Calculated properties

rev-vdW-DF2 gives GaAlO$_3$ (R3m) (pressurized to 0.5 GPa) (remark: without LO-TO splitting) a highest-frequency Γ mode without LO–TO splitting of 715 cm^-1.
MACE-MPA-0 (machine-learned potential) predicts that YPdAu$_4$ (R3m) has a heat of formation of -0.53 eV per atom.
WC predicts that Ca$_2$CuGa (Fm-3m) has a lowest optical phonon frequency at Γ (imaginary shown as negative) of 80.75 cm^-1.
DFT (PBEsol) gives Ta$_2$Ti$_3$Ge (R-3m) a basal-plane ρλ of 13.69 10⁻¹⁶ Ω m², a ρλ product along [001] of 14.57 10⁻¹⁶ Ω m², a Poisson's ratio ν$_H$ in the Hill approximation of 0.362, a longitudinal sound speed in the polycrystalline material of 4.674 km/s, a transverse elastic wave velocity in the polycrystal of 2.172 km/s and a Debye temperature from elastic constants of 288.1 K.